{"formula": "tetragonal Al3 Cu2 Ir2", "sg": "I4mm, #107", "xc": "r²SCAN", "volume [Å³ per atom]": 13.1}
{"formula": "In4AlP4Sb", "sg": "Imm2", "case": "+3% biaxial strain in the (001) plane, other dimensions held", "xc": "GGA-PBEsol", "median energy of the optical transitions [eV]": 3.464, "energy relative to the unstrained cell [meV/atom]": 19.41, "mean in-plane stress, positive in tension [GPa]": 3.764}